Simulation summary

compound & system & functional & remark & log10 k_fwd (s⁻¹) at 200 °C & log10 k_fwd (s⁻¹) at 300 °C & log10 k_fwd (s⁻¹) at 400 °C \\
\hline
reaction Ru(hfac)2(CO)2* → Ru(hfac)2(CO)* + CO* on Ru(0001) precovered with 5.0 H per nm² & 1.59 nm² cell, hfac: hexafluoroacetylacetonate & harmonic transition-state theory on r2SCAN+rVV10//rev-vdW-DF2 & the same calculation in rev-vdW-DF2 missed its lab check on clean surfaces' barriers; the search may have missed a lower arrangement of the layer; may be too fast, as any rise to the separated fragments isn't counted & 9.0 & 9.8 & 10.4 \\
H2* → 2 H* on Cp-precovered Rh(211) (2.2 Cp/nm²) & 1.78 nm² cell & harmonic transition-state theory on RPBE//rev-vdW-DF2 & the layer rearranges into a higher form than its reference, and a lower one may exist; it may split as it lands & 4.7 & 6.3 & 7.4 \\